Calculated properties

| formula | space group | case | theory | remark | result |
|---|---|---|---|---|---|
| Re diffusion along the coincidence interface of Rh(111) with Ti-terminated TiN(111) | - | matched at 16:13 surface cells, rotated by 13.9°, TiN strained by -0.4% and -0.4% | r²SCAN | this method missed its lab check; an idealized interface; metastable, as the host can rebuild around the defect; not relaxed in its magnetic state | ΔE for moving the solute from its most stable bulk Rh site to the segregation site (negative = downhill) 0.24 eV |
| silicon-rich hydrogenated amorphous silicon nitride (SiN:H) with 13% H (modelled as Si52N56H16) | - | reaction Si-N + HCl → Si-Cl + H-N of one molecule with one Si-N bond, at one 1.75 Å bond picked as typical, with the attacked Si bonded to 1 H and 3 N, and the leaving N to 3 Si at angles of 108° and 133° to the bond | transition-state theory on r2SCAN+rVV10 | not checked against measurements; the glass is a bond-switching model; the highest of 2 saddles; no tunnelling or back reaction | decadic logarithm of the kinetic prefactor in s⁻¹ with the zero-point vibrational term at 900 °C 13.1 |
| Ta2AlC | P63/mmc | Cl trapped at a vacancy of Ta, Cl next to 3 Al and 1 Ta | PBEsol on rescaled r2SCAN geometries | not checked against measurements | E_b of interstitial Cl to the vacancy (no ZPE, E_b > 0 for attraction) 1.58 eV; trapping energy of interstitial chlorine at the vacancy (positive if trapping is favourable, including r2SCAN zero-point energy) 1.59 eV |
| gaseous GeHBr3 | - | name: tribromogermane | G0W0@ωB97X-D3(BJ)//ωB97X-D3(BJ) | - | IE of occupied level 1, numbered from the top with degenerate levels merged 10.9 eV; IE of occupied level 2, numbered from the top with degenerate levels merged 11.1 eV; IE of occupied level 3, numbered from the top with degenerate levels merged 11.6 eV; IE of occupied level 4, numbered from the top with degenerate levels merged 13.4 eV; IE of occupied level 5, numbered from the top with degenerate levels merged 14.0 eV; IE of occupied level 6, numbered from the top with degenerate levels merged 18.4 eV |